Computed values

According to r2SCAN-D4//rev-vdW-DF2, solid Ga(C6H14NS)2Cl (C6H14NS has SMILES CN(C)CC(C)(C)[S-]) (molecular crystal, space group P212121, 4 formula units per primitive cell, hypothetical packing copied from the In analogue) (remark: the same calculation in rev-vdW-DF2 missed its lab check on differences between like compounds) has an electronic energy change on sublimation (no vibrational terms) of 115.0 kJ mol⁻¹, a sublimation enthalpy at 298 K, estimated as the static lattice energy magnitude minus 2RT of 110.0 kJ mol⁻¹ and a D4 dispersion contribution to the static sublimation energy of 73.0 kJ mol⁻¹.

At the rev-vdW-DF2 level, solid Rh(C6H10)(C5H5) (C6H10 has SMILES C=C(C)C(=C)C) (molecular crystal, space group P21/c, 4 formula units per primitive cell, hypothetical packing copied from the Co analogue) (remark: this method missed its lab check on differences between like compounds; this functional's sublimation energies depend on the pseudopotentials) shows an electronic energy change on sublimation (no vibrational terms) of 90.1 kJ mol⁻¹, a sublimation enthalpy at 298 K, estimated as the static lattice energy magnitude minus 2RT of 85.1 kJ mol⁻¹, an E_coh (relative to isolated molecules at the in-crystal geometry) of 91.8 kJ mol⁻¹ and a molecular relaxation energy (gas-phase minimum minus isolated molecule at its crystal geometry) of -1.7 kJ mol⁻¹.

At the PBE0-D4//rev-vdW-DF2 level, the sublimation In2(C7H17N2O)2(Me)4(s) → In2(C7H17N2O)2(Me)4(g) (C7H17N2O has SMILES CN(C)CC([O-])CN(C)C) (molecular crystal, space group P-1, 1 formula unit per primitive cell, an ordered model of a disordered crystal) (remark: the same calculation in rev-vdW-DF2 missed its lab check on differences between like compounds) shows an electronic energy change on sublimation (no vibrational terms) of 117.1 kJ mol⁻¹, a Δ_subH at 298 K of 114.9 kJ mol⁻¹ and a D4 dispersion contribution to the static sublimation energy of 138.9 kJ mol⁻¹.

According to PBE0-D4//rev-vdW-DF2, solid Pb(C9H10NS2)2 (C9H10NS2 has SMILES CN(Cc1ccccc1)C(=S)[S-]) (molecular crystal, space group P2/c, 2 formula units per primitive cell) (remark: the same calculation in rev-vdW-DF2 missed its lab check on differences between like compounds) has an electronic energy change on sublimation (no vibrational terms) of 207.3 kJ mol⁻¹, a sublimation enthalpy at 298 K, estimated as the static lattice energy magnitude minus 2RT of 202.4 kJ mol⁻¹ and a D4 dispersion contribution to the static sublimation energy of 199.7 kJ mol⁻¹.

According to r2SCAN+rVV10//rev-vdW-DF2, solid Ti(C14H18)(Me)2 (C14H18 has SMILES CC1=C(C)C2=C(C)C(C)=C(C)C2=C1C) (molecular crystal, space group P21/c, 4 formula units per primitive cell) (remark: the same calculation in rev-vdW-DF2 missed its lab check on differences between like compounds) has an electronic energy change on sublimation (no vibrational terms) of 110.9 kJ mol⁻¹ and a sublimation enthalpy at 298 K, estimated as the static lattice energy magnitude minus 2RT of 105.9 kJ mol⁻¹.

At the rev-vdW-DF2 level, the sublimation Ga2(C6H14NO)2(tBu)4(s) → Ga2(C6H14NO)2(tBu)4(g) (C6H14NO has SMILES CC(C)(C)NCC[O-]) (molecular crystal, space group P21/c, 2 formula units per primitive cell) (remark: this method missed its lab check on differences between like compounds; this functional's sublimation energies depend on the pseudopotentials) shows an electronic energy change on sublimation (no vibrational terms) of 163.2 kJ mol⁻¹, a sublimation enthalpy at 298 K, estimated as the static lattice energy magnitude minus 2RT of 158.3 kJ mol⁻¹, an E_coh (relative to isolated molecules at the in-crystal geometry) of 171.6 kJ mol⁻¹ and a molecular relaxation energy (gas-phase minimum minus isolated molecule at its crystal geometry) of -8.4 kJ mol⁻¹.

At the r2SCAN-D4//rev-vdW-DF2 level, solid Mo(C9H14Si)(CO)3 (C9H14Si has SMILES C[Si](C)(C)c1ccccc1) (molecular crystal, space group P-1, 2 formula units per primitive cell) (remark: the same calculation in rev-vdW-DF2 missed its lab check on differences between like compounds) shows an electronic energy change on sublimation (no vibrational terms) of 111.2 kJ mol⁻¹, a sublimation enthalpy at 298 K, estimated as the static lattice energy magnitude minus 2RT of 106.2 kJ mol⁻¹ and a D4 dispersion contribution to the static sublimation energy of 61.3 kJ mol⁻¹.

According to r2SCAN-D4//rev-vdW-DF2, solid Cu(C7H10F6NO2)2 (C7H10F6NO2 has SMILES COCCNCC([O-])(C(F)(F)F)C(F)(F)F) (molecular crystal, space group P-1, 3 formula units per primitive cell) (remark: the same calculation in rev-vdW-DF2 missed its lab check on differences between like compounds) has an electronic energy change on sublimation (no vibrational terms) of 150.0 kJ mol⁻¹, a Δ_subH at 298 K of 144.5 kJ mol⁻¹ and a D4 dispersion contribution to the static sublimation energy of 74.2 kJ mol⁻¹.

According to r2SCAN+rVV10//rev-vdW-DF2, the sublimation 1/2 Mn2(C8H19N2)2(NEt2)2(s) → MnC12H29N3(g) (C8H19N2 has SMILES CC[N-]C(C)(C)CN(C)C) (molecular crystal, space group P-1, 2 formula units per primitive cell) (remark: the same calculation in rev-vdW-DF2 missed its lab check on differences between like compounds; the crystal's bond lengths may be wrong, to judge by measurements) has an electronic energy change on sublimation (no vibrational terms) of 165.8 kJ mol⁻¹ and a sublimation enthalpy at 298 K, estimated as the static lattice energy magnitude minus 2RT of 160.9 kJ mol⁻¹.

At the rev-vdW-DF2 level, the sublimation 1/2 Zn2(C5H15N2Si)2(Et)2(s) → ZnC7H20N2Si(g) (C5H15N2Si has SMILES CN(C)[N-][Si](C)(C)C) (molecular crystal, space group P-1, 1 formula unit per primitive cell, an ordered model of a disordered crystal) (remark: this method missed its lab check on differences between like compounds; this functional's sublimation energies depend on the pseudopotentials) shows an electronic energy change on sublimation (no vibrational terms) of 103.9 kJ mol⁻¹ and a sublimation enthalpy at 298 K, estimated as the static lattice energy magnitude minus 2RT of 98.9 kJ mol⁻¹.

According to PBE0-D4//rev-vdW-DF2, solid Mo(C5H12N2S)2(CO)4 (C5H12N2S has SMILES CN(C)C(=S)N(C)C) (molecular crystal, space group P-1, 2 formula units per primitive cell) (remark: the same calculation in rev-vdW-DF2 missed its lab check on differences between like compounds) has an electronic energy change on sublimation (no vibrational terms) of 158.2 kJ mol⁻¹, a sublimation enthalpy at 298 K, estimated as the static lattice energy magnitude minus 2RT of 153.3 kJ mol⁻¹ and a D4 dispersion contribution to the static sublimation energy of 136.8 kJ mol⁻¹.

At the r2SCAN-D4//rev-vdW-DF2 level, the sublimation 1/2 Cu2(C10H21N2O)2(s) → CuC10H21N2O(g) (C10H21N2O has SMILES CC(C)N=C([N-]C(C)C)OC(C)C) (molecular crystal, space group P21/c, 4 formula units per primitive cell, an ordered model of a disordered crystal) (remark: the same calculation in rev-vdW-DF2 missed its lab check on differences between like compounds) shows an electronic energy change on sublimation (no vibrational terms) of 313.6 kJ mol⁻¹ and a sublimation enthalpy at 298 K, estimated as the static lattice energy magnitude minus 2RT of 308.7 kJ mol⁻¹.